Calculated properties

formula	case	theory	remark	result
decomposition of SiH3CH3* to SiH2CH3* + H* on Co/Si-terminated CoSi(100) preloaded with 1.9 (Cp)/nm²	periodic surface cell of 1.56 square nanometres	optB88-vdW//rev-vdW-DF2	the same calculation in rev-vdW-DF2 missed its lab check on clean surfaces' barriers; it may split as it lands	ETS − EIS, with the adsorbed reactant as initial state 0.21 eV
reaction Ru(cymene)(tmm)* → Ru(CH2C(CH)CH2)(cymene)* + H* on Ru(0001) precovered with 10.1 H per nm²	1.59 nm² cell, cymene: p-cymene, tmm: trimethylenemethane	r2SCAN+rVV10//rev-vdW-DF2	the same calculation in rev-vdW-DF2 missed its lab check on clean surfaces' barriers; the search may have missed a lower arrangement of the layer	ETS − EIS, with the adsorbed reactant as initial state 0.42 eV
the reaction cyclo[C(O)CCH2CHCHCHCHCH]* → cyclo[C(O)CCH2CHCHCCHCH]* + H* on Rh(100)	-	rev-vdW-DF2	this method missed its lab check	ETS − EIS, with the adsorbed reactant as initial state 0.52 eV
reaction MoH2Cp2* → MoH2(Cp)* + (Cp)* on Mo(110) precovered with 1.7 (Cp) per nm²	periodic surface cell of 1.75 square nanometres	RPBE//rev-vdW-DF2	an adsorbate's ring lies on the surface, and has nearly left its metal	ETS − EIS, with the adsorbed reactant as initial state 0.20 eV
the reaction BOC(CF3)(CHC(CF3)(O))* → hfac* + B* on Ir(100)	hfac: hexafluoroacetylacetonate	optB88-vdW//rev-vdW-DF2	the same calculation in rev-vdW-DF2 missed its lab check	ETS − EIS, with the adsorbed reactant as initial state 1.12 eV
reaction AlH3(N(CH3)3)* → AlH2(N(CH3)3)* + H* on Al-terminated RuAl(100) precovered with 1.9 chd per nm²	1.61 nm² cell, chd: 1,3-cyclohexadiene	optB88-vdW//rev-vdW-DF2	the same calculation in rev-vdW-DF2 missed its lab check on clean surfaces' barriers	ETS − EIS, with the adsorbed reactant as initial state 0.74 eV; energy of the activated complex relative to the reactant in the gas phase -1.58 eV
reaction Me-amd* → CH3CNCH3* + CH3N* on Al/Cu-terminated η2-CuAl(001) (axes b < c < a)	Me-amd: N,N'-dimethylacetamidinate	optB88-vdW//rev-vdW-DF2	the same calculation in rev-vdW-DF2 missed its lab check; a much lower path may exist	ETS − EIS, with the adsorbed reactant as initial state 1.21 eV
reaction Ni(CH2CHCH2)(Cp)* → Ni(CH2CHCH2)* + (Cp)* on Ni/Si-terminated NiSi(010) (axes b < a < c)	-	rev-vdW-DF2	this method missed its lab check	ETS − EIS, with the adsorbed reactant as initial state 0.19 eV; energy of the activated complex relative to the reactant in the gas phase -2.48 eV
reaction (Cp)* → CHCHCHCHCH* on Al-terminated NiAl(100)	-	optB88-vdW//rev-vdW-DF2	the same calculation in rev-vdW-DF2 missed its lab check	ETS − EIS, with the adsorbed reactant as initial state 1.55 eV
SiCl4* scission to SiCl3* + Cl* on Si-terminated IrSi (011) (axis convention b < a < c) precovered by 7.6 Si nm⁻²	periodic surface cell of 1.57 square nanometres	RPBE//rev-vdW-DF2	the saddle is mainly another motion than the bond's breaking; the reactant is unbound in this method, so this means little	ETS − EIS, with the adsorbed reactant as initial state 0.71 eV
CH2N* → HCN* + H* on the Al-terminated Ni2Al3(10-11) surface	-	rev-vdW-DF2	this method missed its lab check	ETS − EIS, with the adsorbed reactant as initial state 1.25 eV
adsorbed C2H4 → adsorbed CH2CH + adsorbed H on θ-CuAl2(101) with Al/Cu termination	-	r2SCAN+rVV10//rev-vdW-DF2	the same calculation in rev-vdW-DF2 missed its lab check	ETS − EIS, with the adsorbed reactant as initial state 1.07 eV; energy of the activated complex relative to the reactant in the gas phase 0.46 eV